DFT results

According to r2SCAN, tetragonal SnO2 (P42/mnm) with 4.17% of the Sn atoms replaced by As (1.1×10²¹ cm⁻³) (periodic array of neutral dopants, at the undoped r2SCAN lattice, no spin-orbit coupling) (remark: not checked against measurements) has a shift of the valence band edge on doping (aligned at the host's cores) of 0.004 eV, a spectral weight kept by the valence band edge of 99 %, a share of the valence band edge on As of 0.0 %, a shift of the conduction band edge on doping (aligned at the host's cores) of -0.329 eV, a spectral weight kept by the conduction band edge of 90 % and a share of the conduction band edge on As of 6.5 %.